PdAl2Se4 (P-42m) by PBEsol → mean atomic volume 23.4 Å3/atom
Ge4SSeTe2 (No. 6) by r2SCAN+rVV10 → mean atomic volume 25.5 Å3/atom
MgAl2Se4 (No. 111) by r2SCAN → mean atomic volume 25.3 Å3/atom
NiSiO3 (R-3) by PBEsol → mean atomic volume 8.7 Å3/atom
Ta2VPd9 (P-3m1) by r2SCAN → mean atomic volume 15.1 Å3/atom
SnGe9 (I-4m2) by PBEsol → mean atomic volume 24.0 Å3/atom
Cu2InGaS4 (I-4), -1.5% uniaxial strain along [110] by r2SCAN → mean atomic volume 19.8 Å3/atom
V6Mo3ZnW2 (No. 71) by r2SCAN+SOC → mean atomic volume 14.2 Å3/atom